First-principles data

- amorphous In-Zn mixed oxide with a molar In-to-Zn ratio of 5:1, random atom, in the absence of defects: LAK ΔSCF on r2SCAN geometries (remark: not checked against measurements; a learned potential made the glass) average O 1s BE shift for the 16 sites with 3 In and 1 Zn nearest neighbors (vs. the O mean in the defect-free film) 0.02 eV, mean O 1s binding energy of the 18 sites bound to 4 In minus that of all O atoms in the defect-free film 0.14 eV, mean Zn 2p core-level binding-energy shift over 14 sites (relative to the Zn mean in the defect-free film) 0.04 eV, Zn 2p BE shift vs. the defect-free film's Zn mean (lowest of 14 sites) -0.31 eV, Zn 2p BE shift vs. the defect-free film's Zn mean (highest of 14 sites) 0.50 eV, intersite spread in the chemical shift of the Zn 2p photoelectron binding energy (1σ, 14 sites) 0.23 eV
- interstitial S in the Ta(110) subsurface, 1.6 S atoms/nm², lowest-energy site within 2.15 Å below the surface: rev-vdW-DF2 (remark: a host atom moved far off its site) largest host-lattice atomic displacement u_max 1.23 Å, host deformation energy 2.86 eV
- low quartz (SiO2), hafnium replacing silicon paired with tin replacing silicon, charge +1, spin 1/2, about C1 symmetry, nucleus: Si with 4 O at 1.61 to 1.62 Å, 4.74 Å from the atom with the most spin: DD-PBE0 on HSE06 geometries (remark: the isotropic part lacks core polarization) A_iso(²⁹Si) 0.63 MHz, ²⁹Si dipolar hyperfine coupling T (A∥ = a_iso + 2T) -0.10 MHz
- gaseous SiMe(OEt), name: ethoxo(methyl)silicon: binary-encounter-Bethe (BEB) theory on G0W0 levels//ωB97X-D3(BJ) (remark: not checked against measurements) electron energy at which the ionization cross section peaks 71 eV
- S in-diffusion at γ-TiAl(110) with Al termination, indices of the four-atom cell, 1.5 S atoms/nm², from its most stable site up to 2.15 Å deep to that 2.15 to 5 Å deep: BEEF-vdW on rescaled rev-vdW-DF2 geometries (remark: not checked against measurements; metastable, as a structure with a displaced host atom lies lower) effective barrier for the overall process, ZPE not included 2.30 eV
- a-In–Ga–Zn–O with cation ratio In:Ga:Zn = 5:1:3, O atom (bonded to 2 In and 1 Zn; 3.89 Å from the defect) at an O vacancy (charge +2; the missing O was bonded to 1 In, 1 Ga and 1 Zn; nearest metals Ga at 1.8 Å, Zn at 2.1 Å, In at 2.4 Å, Zn at 3.3 Å and In at 3.4 Å): r2SCAN (remark: not checked against measurements; a learned potential made the glass; without the cell's charged background, about 0.2 eV higher per unit of positive charge; with the core hole its sign may differ) initial-state O 1s core-level binding energy shift relative to the O average in the defect-free film -0.27 eV, initial-state O 1s core-level shift (CLS) from the same atom's binding energy in the pristine structure -0.19 eV
- cubic AlOs [Pm-3m, no. 221], interstitial bromine, lowest-energy site, Br coordinated by 2 Al and 4 Os, relative to gas-phase Br2: r2SCAN+rVV10 on rescaled r2SCAN geometries (remark: not checked against measurements; the small cell strains the interstitial, raising its energy) solution energy without ZPE correction 8.16 eV, solution energy with zero-point vibrational energy (ZPVE) evaluated at the r2SCAN level 8.20 eV
- amorphous In-Zn mixed oxide with a molar In-to-Zn ratio of 1:2, O atom (bonded to 1 In and 3 Zn; 3.30 Å from the defect) at interstitial H (charge -1; as H on metal; nearest metals Zn at 1.6 Å, In at 1.9 Å, Zn at 2.1 Å, Zn at 2.6 Å and Zn at 3.2 Å): HSE06 on r2SCAN geometries (remark: such values missed their lab check; a learned potential made the glass; usually not the lowest form at this charge) C_Q(¹⁷O) -2.63 MHz
- monoclinic ZrO2 [P21/c], Cl on O's site next to Ge on Zr's site, charge 0, spin 1/2, on the O site with 3 Zr at a mean 2.09 Å, about C1 symmetry: r2SCAN on HSE06 geometries (remark: this charge is never the stable one) total chlorine spin population 0.09 electrons, total germanium spin population 0.43 electrons, total oxygen spin population 0.39 electrons, total zirconium spin population 0.09 electrons
- a-In–Ga–Zn–O with cation ratio In:Ga:Zn = 1:4:1, Ga atom (bonded to 4 O; 2.21 Å from the defect) at an O vacancy (charge 0; the missing O was bonded to 3 Ga; nearest metals Ga at 2.2 Å, Ga at 2.3 Å, Ga at 2.3 Å, Zn at 2.8 Å and Ga at 3.1 Å): HSE06 on r2SCAN geometries (remark: such values missed their lab check; a learned potential made the glass; includes a lasting rearrangement of the glass) ⁷¹Ga quadrupole coupling constant (C_Q) 25.7 MHz
- hexagonal InP [P63mc, no. 186], hexagonal wurtzite, tensile loading parallel to [10-10], cell otherwise free to deform: r2SCAN tensile Cauchy stress σ at a strain of 15% 11.5 GPa, tensile Cauchy stress σ at a strain of 17.5% 12.2 GPa, tensile Cauchy stress σ at a strain of 18.4% 12.3 GPa, tensile Cauchy stress σ at a strain of 20% 12.1 GPa, tensile Cauchy stress σ at a strain of 22.5% 10.4 GPa
- reaction Al(N(CH3)2)2(Me-amd)* → Al(N(CH3)2)(Me-amd)* + N(CH3)2* on Al/Cu-terminated η2-CuAl(001) (axes b < c < a), Me-amd: N,N'-dimethylacetamidinate: harmonic transition-state theory on r2SCAN+rVV10//rev-vdW-DF2 (remark: the same calculation in rev-vdW-DF2 missed its lab check on barriers; the barrier may be too low, as DFT didn't follow the whole path) log10 k_fwd (s⁻¹) at 200 °C 3.5, log10 k_fwd (s⁻¹) at 300 °C 5.3, log10 k_fwd (s⁻¹) at 400 °C 6.6, log10 of the reverse rate coefficient in s⁻¹ per surface site at 300 °C, for unit coverages of the reacting species 6.6, log10 of the reaction probability per gas-surface collision at 300 °C 0.0
- InAs, vanadium replacing indium, neutral charge state, spin magnetic moment 2 μ_B: HSE06 (partly with r2SCAN force constants) + T-matrix and Boltzmann transport (remark: the same calculation in r2SCAN missed its lab check; leaves out scattering by the defect's spin or reorientation) 300 K lattice thermal conductivity at a defect density of 1E17 cm-3 27.2 W/m·K, phonon heat conductivity for 1 × 10¹⁸ defects per cubic centimetre at 300 K 27.1 W/m·K, lattice thermal conductivity (LTC) with 1 × 10^19 defects/cm^3 at T = 300 K 26.1 W/m·K, κ_latt(300 K) at a defect concentration of 1×10²⁰ cm⁻³ 20.2 W/m·K, κ_lat(300 K) at a defect concentration of 1×10²¹ cm⁻³ 9.65 W/m·K
- baddeleyite-type HfO2, interstitial iridium, charge +2, spin 1/2, about Ci symmetry, nucleus: Hf with 7 O at 2.04 to 2.23 Å, 7.03 Å from the atom with the most spin, mean of 2 alike: r2SCAN on HSE06 geometries (remark: hardly checked against measurements for such a metal; the isotropic part lacks core polarization) ¹⁷⁷Hf Fermi contact hyperfine interaction 2.78 MHz, ¹⁷⁷Hf anisotropic hyperfine parameter b (A∥ = a + 2b) 0.16 MHz
- cubic GaAs [F-43m, no. 216], O_i at the As core of the perfect 60° dislocation, Burgers vector 1/2⟨110⟩, line along ⟨110⟩, glide plane (111), core structure: glide set, with a 5/7 ring and a single period, one defect per 16.0 Å of line: HSE06 on r2SCAN geometries (remark: the same calculation in r2SCAN missed its lab check in Si) defect–dislocation interaction energy at defect charge q = 0, with attraction counted as positive 1.07 eV
- gas-phase dissociative ionization e⁻ + RhCp(NCMe) → RhCp + MeCN⁺ + 2 e⁻, NCMe: acetonitrile: B2GP-PLYP-D3(BJ)//ωB97X-D3(BJ) (remark: not checked against measurements) thermodynamic threshold energy at 0 K 13.98 eV
- amorphous Ga-Zn mixed oxide with a molar Ga-to-Zn ratio of 5:1, O atom (bonded to 3 Ga; 3.75 Å from the defect) at an O vacancy (charge 0; the missing O was bonded to 3 Ga; nearest metals Ga at 1.5 Å, Ga at 1.7 Å, Ga at 2.9 Å, Ga at 3.0 Å and Zn at 3.5 Å): HSE06 on r2SCAN geometries (remark: such values missed their lab check; a learned potential made the glass) C_Q(¹⁷O) 6.49 MHz
- cubic ZrC [Fm-3m, no. 225], vacancy-assisted molybdenum migration, Zr-site substitutional–vacancy pair, vacancy also on the Zr site: optB86b-vdW on r2SCAN geometries (remark: the same calculation in r2SCAN missed its lab check; a lower path may be missing) activation energy of diffusion at a fixed vacancy concentration 4.88 eV
- CHCCHCHCCH2C* + O* → CCH2CCHCHCC* + OH* on Ir(100): RPBE//rev-vdW-DF2 (remark: not checked against measurements) reaction energy relative to isolated adsorbed species, without coadsorbate interactions 0.26 eV
- Mo(N(CH3)2)4 adsorbed on Mo(321) precovered with 6.6 CO per nm², slab cell with a surface area of 1.67 nm²: rev-vdW-DF2 (remark: the layer rearranges into a higher form than its reference, and a lower one may exist) minimum Mo-Mo bond length between adsorbate and surface 2.70 Å, nearest-neighbour N_ads–Mo_surf distance 2.14 Å, largest Mo-N bond length inside the adsorbate 2.13 Å, largest C-N bond length inside the adsorbate 1.48 Å
- Y2O3(111) (bixbyite, Ia-3, fluorinated surface, 3.1 F/nm²), reaction Y* + 3 F* + 3 Si(CH3)3(OCH3)(g) → Y vacancy + Y(OCH3)3(g) + 3 SiF(CH3)3(g) at a top Y atom (originally bonded to 3 O and 3 F), 1.94 nm² slab cell: rev-vdW-DF2//r2SCAN+rVV10 (remark: r2SCAN+rVV10 missed its lab check on which materials etch) energy of the overall reaction per atom removed 8.05 eV
- dissociation of adsorbed RuOF4 into adsorbed RuF4 and O on Zn-precovered Ru(0001) (15.7 Zn atoms per nm²), slab cell with a surface area of 1.02 nm²: optB88-vdW//rev-vdW-DF2 (remark: the same calculation in rev-vdW-DF2 missed its lab check on clean surfaces' barriers; an adsorbed state may be short-lived; the barrier may be far too high, as the path may not begin at the reactant's lowest pose) energy barrier for the surface reaction from the adsorbed initial state 0.43 eV
- amorphous In-Ga mixed oxide with a molar In-to-Ga ratio of 1:1, O atom (bonded to 1 In and 2 Ga; 2.77 Å from the defect) at an O vacancy with one H 3.7 Å away (charge -1; as H on metal; the missing O was bonded to 1 In and 2 Ga; the metals nearest to the vacant site are In at 1.5 Å, In at 2.0 Å, In at 2.4 Å, In at 3.3 Å and Ga at 3.3 Å): r2SCAN (remark: not checked against measurements; a learned potential made the glass; it may ionize in a larger cell; metals trap two of the electrons, and in HSE06 such forms are almost never as stable as charge +1; without the cell's charged background, about 0.2 eV higher per unit of positive charge; with the core hole its sign may differ) initial-state O 1s core-level binding energy shift relative to the O average in the defect-free film -0.02 eV, initial-state O 1s core-level shift (CLS) from the same atom's binding energy in the pristine structure -0.04 eV
- amorphous GeO2, one Ar atom, at one cell's lowest site, centred 3.15 Å from the nearest atom of the undisturbed glass, closest contact Ar to O 3.17 Å: PBE0-D3(BJ) on r2SCAN+rVV10 geometries (remark: not checked against measurements; a learned potential made the glass) solution energy E_sol (gas-phase reference, negative = bound) -0.21 eV